Formula; System; Method; Remark; P_min (q = +1, E_F at VBM), lowest principal value of the elastic dipole tensor P_ij (P > 0 for expansion) [eV]; P_2 (principal elastic dipole components ordered P_1 ≤ P_2 ≤ P_3, positive = expansive), q = +1, E_F = E_VBM [eV]; Elastic dipole tensor, max. principal value (q = +1, E_F at VBM, > 0 for expansion) [eV]
zinc-blende cadmium telluride; Cd-site Ti (TiCd), ground-state configuration in each charge state; DD-r2SCAN; not checked against measurements; -0.2; -0.2; 0.4